DFT results

crystal & space group & method & result \\
\hline
Fr2CaSnCl6 & Fm-3m & r²SCAN+rVV10 & number of electrons in occupied 5s states per Sn atom 1.9; occupied Sn 5s band center relative to the valence band maximum -4.23 eV; number of electrons in occupied 5p states per Sn atom 1.3; number of electrons in occupied 3p states per Cl atom 5.7; occupied Cl 3p band center relative to the valence band maximum -2.41 eV \\
intermetallic La2Zn2InGa & P3m1, #156 & r²SCAN & G-modulus 41.2 GPa; modulus of elasticity 101 GPa; Poisson's ratio (μ) 0.23; density ρ 6.70 g cm⁻³; inverse volume compressibility 60.9 GPa; universal anisotropy 0.47 \\